Simulation summary

| Compound | System | Functional | Remark | Result |
|---|---|---|---|---|
| H-covered Si(100)-(2×1) at 1 ML (one H per dimer atom) | reaction Si-H* + MnCp2 → Si-Mn(C5H5)* + CpH (ligand exchange on a hydrogen-ended surface), slab model with a 1.18 nm² lateral cell | HSE06-D3(BJ)//r2SCAN+rVV10 | not checked against measurements; a higher saddle may lie on the way; a spin crossing wasn't calculated; its electronic state is in doubt; the path was followed in a higher electronic state; the saddle covers only a later part of the step; the saddle covers only part of the step | barrier for the back reaction of the adsorbed products 1.40 eV |
| α-cristobalite SiO2(101) with 4.9 single silanols per nm² | reaction O-H* + SiMe3(NHSiMe3) + MeNH2 → O-SiMe3* + SiMe3(NH2) + MeNH2 (first ligand exchange), 1.63 nm² cell | r2SCAN+rVV10 | this method missed its lab check on barriers; a higher saddle may lie on the way; a lower path may exist; the saddle covers only a later part of the step; the saddle covers only part of the step | reverse activation energy from an intermediate 0.07 eV |
| Ge(100)-2×1 with the dangling bond of every dimer atom saturated by one Br | etch step (*Ge)2GeBr2 + H2O(g) → (*Ge)GeBr2(OH) + *GeH (H2O breaking the Ge-Ge back bond; once the site has reacted with 1 Br2), simulation box with 1.28 nm² in-plane area | HSE06-D3(BJ)//r2SCAN+rVV10 with a ωB97M-V cluster correction | r2SCAN+rVV10 missed its lab check on barriers; a higher saddle may lie on the way; includes the strain of a crowded layer; one ligand starts as a bridge to another atom; other bonds change too; the saddle covers only a later part of the step; the saddle covers only part of the step | Ea (reverse) 0.96 eV |
| trivalent Si center back-bonded to two Si atoms and one O atom near the Si(001)/Al2O3 interface | 0.6 Å into the Si from interface 1, the upper (001) face of Si against Al2O3, total charge 0, reaction: among the atoms of Si-H + HCl, a step that breaks Si-H and O-H and forms Si-Cl, Al-O and H-H | r2SCAN | one path at one site in one model; a more direct path may be much lower; the products have a lower arrangement; not checked against measurements | ETS − EFS 0.64 eV |